- overall reaction Ti(N(CH3)2)4(g) + 2 SiH4(g) → TiSi2(s) + 2 HN(CH3)2(g) + 2 CH3NCH2(g) + 4 H2(g): optB88-vdW//rev-vdW-DF2 (remark: this method missed its lab check, putting depositions too far uphill) electronic reaction energy 2.71 eV, reaction free energy with each gas at 1 bar (200 °C) -0.60 eV, reaction free energy with each gas at 1 bar (300 °C) -1.23 eV, reaction free energy with each gas at 1 bar (400 °C) -1.87 eV
- the reaction Ir(EtCp)(chd)(g) + 7 NH3(g) → Ir(s) + C6H6(g) + 7 HCN(g) + 25/2 H2(g), chd: 1,3-cyclohexadiene: optB88-vdW//rev-vdW-DF2 (remark: this method missed its lab check, putting depositions too far uphill) electronic reaction energy 13.76 eV, reaction free energy with each gas at 1 bar (200 °C) 2.81 eV, reaction free energy with each gas at 1 bar (300 °C) 1.13 eV, reaction free energy with each gas at 1 bar (400 °C) -0.58 eV
- deposition of HfSi2(s) from HfF4(g) and 4/3 Si3H8(g), releasing 2 SiF2(g) and 16/3 H2(g): RPBE//rev-vdW-DF2 (remark: this method missed its lab check, putting depositions too far uphill) electronic reaction energy 2.82 eV, reaction free energy with each gas at 1 bar (200 °C) -0.04 eV, reaction free energy with each gas at 1 bar (300 °C) -0.57 eV, reaction free energy with each gas at 1 bar (400 °C) -1.11 eV
- the reaction 3 WOF4(g) + 3/2 (CH3)2NNH2(g) → W(s) + 2 WF6(g) + 3 CO(g) + 6 H2(g) + 3/2 N2(g): optB88-vdW//rev-vdW-DF2 (remark: this method missed its lab check, putting depositions too far uphill) electronic reaction energy 6.21 eV, reaction free energy with each gas at 1 bar (200 °C) -0.14 eV, reaction free energy with each gas at 1 bar (300 °C) -1.16 eV, reaction free energy with each gas at 1 bar (400 °C) -2.20 eV
- the reaction Ni(CH2CHCH2)Cp(g) + 3 H2(g) → Ni(s) + 4 C2H4(g): rev-vdW-DF2 (remark: this method missed its lab check, putting depositions too far uphill) electronic reaction energy -0.39 eV, reaction free energy with each gas at 1 bar (200 °C) -0.50 eV, reaction free energy with each gas at 1 bar (300 °C) -0.60 eV, reaction free energy with each gas at 1 bar (400 °C) -0.69 eV
- the reaction Co(Me-amd)2(g) + 1/2 CH3OH(g) → Co(s) + 4 HCN(g) + 1/2 CO(g) + 4 CH4(g), Me-amd: N,N'-dimethylacetamidinate: optB88-vdW//rev-vdW-DF2 (remark: this method missed its lab check, putting depositions too far uphill) electronic reaction energy 2.76 eV, reaction free energy with each gas at 1 bar (200 °C) -2.62 eV, reaction free energy with each gas at 1 bar (300 °C) -3.60 eV, reaction free energy with each gas at 1 bar (400 °C) -4.58 eV
- the reaction Pt(CH2CHCH2)2(g) + 6 (CH3)2NNH2(g) → Pt(s) + 6 CH3NCH2(g) + 6 HCN(g) + 11 H2(g): r2SCAN+rVV10//rev-vdW-DF2 (remark: this method missed its lab check, putting depositions too far uphill) electronic reaction energy 11.58 eV, reaction free energy with each gas at 1 bar (200 °C) -2.39 eV, reaction free energy with each gas at 1 bar (300 °C) -4.67 eV, reaction free energy with each gas at 1 bar (400 °C) -6.98 eV
- deposition of one formula unit of solid TiN from one TiCl4(g) and 3/2 NH3(g), releasing 1/4 NHNH(g) and 4 HCl(g): rev-vdW-DF2 (remark: this method missed its lab check, putting depositions too far uphill) electronic reaction energy 2.63 eV, reaction free energy with each gas at 1 bar (200 °C) 1.30 eV, reaction free energy with each gas at 1 bar (300 °C) 1.10 eV, reaction free energy with each gas at 1 bar (400 °C) 0.90 eV
- reaction Rh(MeCp)(chd)(g) + 5/4 chd(g) → Rh(s) + 13/4 C6H6(g) + 11/4 H2(g), chd: 1,3-cyclohexadiene: rev-vdW-DF2 (remark: this method missed its lab check, putting depositions too far uphill) electronic reaction energy -0.59 eV, reaction free energy with each gas at 1 bar (200 °C) -3.38 eV, reaction free energy with each gas at 1 bar (300 °C) -3.84 eV, reaction free energy with each gas at 1 bar (400 °C) -4.31 eV